Calculated properties

Calculations on the Σ5 (210)[001] symmetric tilt coincidence-site-lattice boundary in CsCl-type RuAl with Mn occupying the Al site (area per solute atom of 1.19 nm²) with DFT (r2SCAN) (remark: not checked against measurements) yield a segregation energy from a substitutional site in bulk RuAl (negative if bound) (most stable site) of -0.06 eV.
With RPBE, we obtain for P-for-Ru substitution at the CSL interface of RuAl(110) and TiN(111) (Ti-terminated) (solute coverage 1 atom per 1.64 nm², 13:21 coincidence cell, 11.3° rotation, TiN strained 1.7% and -1.2%) (remark: not checked against measurements; an idealized interface, with no sites tried inside the TiN; a lower, rearranged form isn't counted) a segregation energy from a substitutional site in bulk RuAl (negative if bound) (most stable site) of -0.67 eV.